Computed values

Crystal; System; Method; Remark; Lower limit of log10 of the uptake rate on Mo(110) over that on TiO2 (400 °C); Lower limit of log10 of the uptake rate on Mo(110) over that on TiO2 (550 °C); Upper limit of log10 of the uptake rate on Mo(110) over that on TiO2 (400 °C); Upper limit of log10 of the uptake rate on Mo(110) over that on TiO2 (550 °C)
bare Mo(110) surface relative to amorphous TiO2 with 4.1 OH nm⁻²; "initial uptake of MoCl5 after the inhibitor butanal (100 Pa; a full layer wherever it stays), precursor pressure of 10 Pa"; transition-state theory on rev-vdW-DF2//r²SCAN+rVV10 (no better than guessing on published processes); "this method missed its lab check on sticking probabilities; first steps on ideal surfaces, not a film's selectivity; one patch of a glass that a learned potential made; the limits are for a further step that takes 1 s or no time; this approach missed its lab check on selectivity; uptake on Mo(110) is rough; uptake on TiO2 is rough"; -9.1; -10.6; -4.2; -3.3